With PET-MAD-S 1.6 (machine-learned potential), we obtain for B2 ScAg a shear modulus (VRH average) of 35.87 GPa, a Hill Young's modulus E$_H$ of 93.26 GPa, a stiffness matrix element C11 of 107.8 GPa, a stiffness matrix element C12 of 62.75 GPa, a stiffness matrix element C44 of 49.00 GPa and a polycrystalline Poisson's ratio ν (Hill average) of 0.300.